Computed values

Crystal  System  Functional  Remark  Result
pristine (10-10) face of AlN  ordered monolayer of the carboxylic acid C12H24O3 (R-COOH → RCOO* + H*, R = 11-hydroxyundecyl, H* on a surface anion), coverage 2.59 molecules nm⁻², 2 per surface cell  r2SCAN+rVV10 on rev-vdW-DF2 geometries  not checked against measurements  reaction energy per molecule (from the uncoated surface and the gas, negative if favourable) -5.70 eV
bare Ir(111)  ordered monolayer of the carboxylic acid C12H22O2 (R-COOH → RCOO* + ½ H2, R = undec-10-enyl), 5.24 molecules per nm², 1 per cell  rev-vdW-DF2  not checked against measurements; a thicker slab probably binds a little more strongly  reaction energy per molecule (from the uncoated surface and the gas, negative if favourable) -1.54 eV; reaction energy per area (from the uncoated surface and the gas, negative if favourable) -8.1 eV/nm²
bare CoSi2(111), ending in a Si-Co-Si trilayer  ordered monolayer of the carboxylic acid C5H10O2 (R-COOH → RCOO* + ½ H2, R = butyl), 5.47 molecules per nm², 2 per cell  optB88-vdW on rev-vdW-DF2 geometries  not checked against measurements; includes a rearrangement of the surface  reaction energy per molecule (from the uncoated surface and the gas, negative if favourable) -1.11 eV
bare Pd(111) surface  ordered monolayer of the carboxylic acid C9H18O2 (R-COOH → RCOO* + ½ H2, R = octyl), coverage 4.36 molecules nm⁻², 2 per surface cell  rev-vdW-DF2  not checked against measurements; r2SCAN+rVV10's magnetism here may be an artefact  reaction energy per molecule (from the uncoated surface and the gas, negative if favourable) -0.90 eV; reaction energy per area (from the uncoated surface and the gas, negative if favourable) -3.9 eV/nm²; work function of the uncoated surface 5.56 eV